| formula | symmetry | system | theory | remark | result |
|---|---|---|---|---|---|
| tetragonal AlB2N2P (100) surface | I-4m2, No. 119 | 8.9 Å thick | DFT (PBEsol) | - | calculated min. direct gap 0.675 eV |
| rhombohedral tantalum(IV) sulfide | R-3m, No. 166 | O dopant on a S site (O(S)) (site 1 of 2), 1 of 16 replaced | r2SCAN meta-GGA | doubtful: it includes the strain energy of another functional's geometry | energy of substitution -1.8 eV |